## magnesium indium nitride Mg2InN (P63/mmc, No. 194)
r²SCAN results
density of states within about 0.2 eV of the Fermi level: 0.249 states/eV per atom

## Y2Ag2Ga intermetallic (Cmmm, No. 65), fixed Y2Cu2Ga cell
HSEsol results
density of states within about 0.2 eV of the Fermi level: 0.448 states/eV per atom

## V7Ru (Im-3m)
r²SCAN results
density of states within about 0.2 eV of the Fermi level: 1.361 states/eV per atom

## Sc2RuPt (P4/mmm)
GGA-PBEsol results
density of states within about 0.2 eV of the Fermi level: 0.255 states/eV per atom

## RuZn6 intermetallic (Fm-3m, No. 225)
TM results
density of states within about 0.2 eV of the Fermi level: 0.412 states/eV per atom

## ScRhAu2 intermetallic (P4/mmm, No. 123)
SCAN results
density of states within about 0.2 eV of the Fermi level: 0.150 states/eV per atom

## Ti2Ru4NiAl3 intermetallic (P4mm, No. 99)
GGA-PBEsol results
density of states within about 0.2 eV of the Fermi level: 0.468 states/eV per atom
shear modulus (Hill average): 105.4 GPa
Young's modulus (Hill average): 271.4 GPa
elastic constant C11: 364.0 GPa
elastic constant C12: 139.0 GPa
elastic constant C13: 135.2 GPa

## PdCu2Sn4 (R-3m)
r²SCAN results
density of states within about 0.2 eV of the Fermi level: 0.348 states/eV per atom